DFT results

Compound & Space group & Case & Functional & Remark & Change of the cell's net moment with one H atom added [μB] \\
\hline
V2Mn & P-3m1 & H at an interstitial site & r2SCAN & - & 0.16 \\
W2MoGeSi5 & Fmm2 & H at an interstitial site & r2SCAN & - & 0.00 \\
Mg4In2N & I4_1/amd & H at an interstitial site & revTPSS & - & 0.00 \\
TiCr2B4 & Immm & H at an interstitial site & r2SCAN & - & 0.03 \\
ThMn2SiC & Cmcm & H at an interstitial site & SCAN & - & 0.85 \\
TaCoAs & Pnma & interstitial H & r2SCAN & - & -0.14 \\
MnP-type RhSb & - & H at an interstitial site & r2SCAN & - & 0.00 \\
MoB4 & R-3m & interstitial H & r2SCAN & - & 0.00 \\
Y3PdCu & R3 & H at an interstitial site & r2SCAN & - & -0.03 \\
TiW2B4 & Immm & H at an interstitial site & r2SCAN & - & 0.00 \\
Sc4ZrN4 & C2/m & H at an interstitial site & revTPSS & - & 0.00 \\
Sc4SbAs3 & Pm-3m & H at an interstitial site & r2SCAN+rVV10 & - & 0.00 \\
Ca2GaSi3 & Imm2 & interstitial H & r2SCAN & - & 0.00 \\
NbGeSb & P4/nmm & interstitial H & revTPSS & - & 0.00 \\
Ni7CuSi16 & Fm-3m & H at an interstitial site & r2SCAN & - & 0.00 \\
NbGeAs & Pnma & H at an interstitial site & r2SCAN & - & 0.00 \\
Mg3InTe4 & Pm-3m & interstitial H & r2SCAN & - & 0.00 \\
YNiTl & Pmma & interstitial H & r2SCAN & - & 0.00 \\
Er6Mg23 & Fm-3m & H at an interstitial site & r2SCAN & 4f moments left out & 0.00 \\
beta-NaFeO2-type magnesium silicon nitride & - & H at an interstitial site & r2SCAN & - & 1 \\
Ca6Cu22Ga & Fm-3m & H at an interstitial site & r2SCAN & - & 0.00 \\
gamma-Nb4N3 & - & H at an interstitial site & r2SCAN & - & 0.00 \\
half-Heusler TiCoSn & - & H at an interstitial site & r2SCAN & - & 0.76 \\